Formula; Space group; Theory; Electron λ_mfp(300 K) [nm]
YbAl2Ge2; No. 164; phonons alone in PBEsol, at 300 K; 18.6
Sr2N; No. 164; phonons alone in PBEsol, at 300 K; 42.8
KPtP; P213; phonons alone in PBEsol, at 300 K; 10.8
BaPd2P2; No. 123; phonons alone in r²SCAN, at 300 K; 13.1
ThAlSi2; No. 164; phonons alone in PBEsol, at 300 K; 8.3
RhAuBi4; No. 123; phonons alone in PBEsol, at 300 K; 13.7
Y3CS2; No. 164; phonons alone in PBEsol, at 300 K; 8.9
Sr2Pt2Al; No. 71; phonons alone in PBEsol, at 300 K; 10.8
ScZrTcPt; No. 216; phonons alone in r²SCAN, at 300 K; 24.1
YAlGe; No. 63; phonons alone in PBEsol, at 300 K; 12.4
zeta-Ti4N3; -; phonons alone in PBEsol, at 300 K; 3.2
Sr2PtH4; I4/mmm; phonons alone in PBEsol, at 300 K; 9.4